Calculated properties

the gas-phase protolysis Ti(CH3)2Cp2 + HCl → Ti(CH3)2CpCl + CpH
functional: ωB97M-V//ωB97X-D3(BJ)
Eckart κ(T) for the highest transition state at T = 100 °C: 1
Eckart κ(T) for the highest transition state at T = 200 °C: 1
Eckart κ(T) for the highest transition state at T = 300 °C: 1
Eckart κ(T) for the highest transition state at T = 400 °C: 1